{"formula": "delafossite CuGaO2", "sg": "R-3m, #166", "case": "-1.2% biaxial strain in the (0001) plane", "xc": "DFT-PBEsol", "strain perpendicular to the (0001) plane [%]": 0.517}
{"formula": "Ti2CS", "sg": "P63/mmc", "case": "+1% biaxial strain in the (0001) plane", "xc": "DFT-PBEsol", "strain perpendicular to the (0001) plane [%]": -0.584}
{"formula": "delafossite CuAlO2", "sg": "R-3m", "case": "-1% biaxial strain in the (0001) plane", "xc": "DFT-PBEsol", "strain perpendicular to the (0001) plane [%]": 0.323}
{"formula": "RbYS2", "sg": "R-3m, #166", "case": "+1.6% biaxial strain in the (0001) plane", "xc": "DFT-PBEsol", "strain perpendicular to the (0001) plane [%]": -1.018}
{"formula": "CaMg2As2", "sg": "P-3m1, #164", "case": "+1.5% biaxial strain in the (0001) plane", "xc": "DFT-PBEsol", "strain perpendicular to the (0001) plane [%]": -0.931}
{"formula": "InBPSb", "sg": "R3m, #160", "case": "+3% biaxial strain in the (0001) plane", "xc": "DFT-PBEsol", "strain perpendicular to the (0001) plane [%]": -1.142}
{"formula": "2H-GeC", "case": "-1% biaxial strain in the (0001) plane", "xc": "DFT-PBEsol", "strain perpendicular to the (0001) plane [%]": 0.244}
{"formula": "O3-NaRhO2", "sg": "R-3m, #166", "case": "-4.5% biaxial strain in the (0001) plane", "xc": "DFT-PBEsol", "strain perpendicular to the (0001) plane [%]": 4.555}
{"formula": "TiP-type ZrAs", "case": "+2.4% biaxial strain in the (0001) plane", "xc": "DFT-PBEsol", "strain perpendicular to the (0001) plane [%]": -2.160}
{"formula": "In2GaN3", "sg": "P-3m1", "case": "+1% biaxial strain in the (0001) plane", "xc": "DFT-PBEsol", "strain perpendicular to the (0001) plane [%]": -0.497}
{"formula": "BaHgO2", "sg": "R-3m, #166", "case": "-0.5% biaxial strain in the (0001) plane", "xc": "DFT (r2SCAN)", "strain perpendicular to the (0001) plane [%]": 0.324}
{"formula": "ScAuGe", "sg": "P6_3mc, #186", "case": "-3% biaxial strain in the (0001) plane", "xc": "DFT-PBEsol", "strain perpendicular to the (0001) plane [%]": 2.709}
{"formula": "Ti2Ga", "sg": "P63/mmc", "case": "-4.5% biaxial strain in the (0001) plane", "xc": "DFT-PBEsol", "strain perpendicular to the (0001) plane [%]": 2.678}
{"formula": "α-quartz SiO2", "sg": "P3121", "case": "-2.4% biaxial strain in the (0001) plane", "xc": "DFT-PBEsol", "strain perpendicular to the (0001) plane [%]": 0.476}
{"formula": "GaBPSb", "sg": "P3m1", "case": "+1.5% biaxial strain in the (0001) plane", "xc": "DFT-PBEsol", "remark": "doubtful", "strain perpendicular to the (0001) plane [%]": -0.318}
{"formula": "alpha-GeTe", "sg": "R3m, #160", "case": "-1% biaxial strain in the (0001) plane", "xc": "DFT-PBEsol", "strain perpendicular to the (0001) plane [%]": 0.973}